DFT results

Within r2SCAN ΔSCF on r2SCAN+rVV10 geometries, a surface Ta atom (bonded to 10 Ta, and to O of the adsorbate; 0.1 Å above the adsorbate-free surface's top heavy atom; one of 2 alike) beside intact adsorbed iPrOH on clean Ta(110) (adsorbate coverage of 0.81 per nm²) (remark: at best metastable, as a reacted form is lower) is found to have a Ta 4f7/2 core-level binding energy relative to E_F (calibrated against one experimental peak) of 22.08 eV, a Ta 4f7/2 CLS relative to the substrate component of 0.52 eV, an initial-state contribution to the Ta 4f7/2 core-level shift relative to the substrate peak of 0.66 eV and a core-hole screening contribution to the Ta 4f7/2 BE shift relative to the substrate signal of -0.14 eV.